Computed values

At the harmonic transition-state theory on r²SCAN+rVV10//rev-vdW-DF2 level, the reaction WOF4* → WOF3* + F* on W(110) (remark: the same calculation in rev-vdW-DF2 missed its lab check on barriers) shows a log10 of the forward rate constant in s⁻¹ at 200 °C of 11.0, a log10 of the forward rate constant in s⁻¹ at 300 °C of 11.4, a log10 of the forward rate constant in s⁻¹ at 400 °C of 11.6, a log10 of the reverse rate coefficient in s⁻¹ per surface site at 300 °C, for unit coverages of the reacting species of 4.1 and a log10 of the fraction of gas-phase collisions with the surface that lead to reaction at 300 °C of 0.0.